DFT results

Task: estimate the r2SCAN result for Hf8RuTe6 [Pmmn].
Answer: calculated band gap 0.00 eV

Task: estimate the r2SCAN result for Hf2(CN2)N2 [P-3m1].
Answer: calculated band gap 2.80 eV

Task: estimate the r2SCAN result for Tc2RuAl2B2 [Cmmm].
Answer: net moment 0.00 μB/atom

Task: estimate the r2SCAN result for ScNb3O9(1 1 -2) surface [P21/m].
Answer: surface energy 0.65 J/m2

Q: What does r²SCAN+rVV10 give for YBiTe(1 1 1) surface [P4/nmm]?
A: The surface energy is 0.62 J/m2.

Task: estimate the r2SCAN result for NbMnB3 [Cmcm].
Answer: energy of formation -0.65 eV/atom

Q: What does Meep, on r²SCAN with the gap of HSE06 give for γ-TeO2 [P212121]?
A: The efficiency of a flat lens's zone at 532 nm is 37.7 %.

Task: estimate the r2SCAN result for Ca8N5 [F-43m].
Answer: energy of formation -0.90 eV/atom

Q: What does r2SCAN give for Li2Ni3F8 [C2/m]?
A: The bulk modulus is 63 GPa.

Task: estimate the r2SCAN result for ZrCoSi(2 1 0) surface [Pnma].
Answer: work function 4.22 eV

Q: What does PBEsol, on the structure from r²SCANh, of the electrons alone, at long wavelengths give for ZnHfN2 [P3m1]?
A: The refractive index in PBEsol is 2.898 and the birefringence in PBEsol is 0.274.

Task: estimate the r2SCAN result for the (10-14) surface of ScTaN2 [R-3m].
Answer: work function 2.45 eV

Q: What does r2SCAN give for ZrCuSiAs [P4/nmm]?
A: The phonon-limited resistivity at 300 K along the best direction in r2SCAN, with any correction for spin-orbit coupling is 13.48 μΩ cm.

Task: estimate the harmonic phonons in HSE06 (as a correction to r²SCAN's) result for zinc orthogermanate [R-3].
Answer: root-mean-square displacement of O along one axis at 298 K by HSE06 0.099 Å and mean frequency of O's phonons by HSE06 475 cm⁻¹

Q: What does r2SCAN give for the (311) surface of Mn2Ir [Cmmm]?
A: The work function is 4.75 eV.

Task: estimate the Boltzmann equation in r²SCAN result for In3AlP4 [P-43m].
Answer: share of the lattice thermal conductivity that is tunnelling between modes at 300 K by the Boltzmann equation in r2SCAN 0.44 %, ratio of the best direction's lattice thermal conductivity to the worst's at 300 K by the Boltzmann equation in r2SCAN 1.00, lattice thermal conductivity in its worst direction at 300 K by the Boltzmann equation in r2SCAN 37.91 W/(m K), mean width of the phonons, as a share of their frequency, at 300 K by the Boltzmann equation in r2SCAN 0.54 % and mean lattice thermal conductivity in r2SCAN at 300 K 37.9 W/(m K)